BiGaMg₂O₆ in #146 by r²SCAN → calculated energy band gap 1.83 eV
ScInS2 in R3m, -2.4% biaxial strain in the (0001) plane by r²SCAN → calculated energy band gap 0.40 eV
MgCdSi2P4 in I-4 by HSE06 → calculated energy band gap 2.11 eV
Ir₂Sc₃Hf in #42, with the lattice vectors of HfSc₃Co₂ by HSE06 → calculated energy band gap 0.00 eV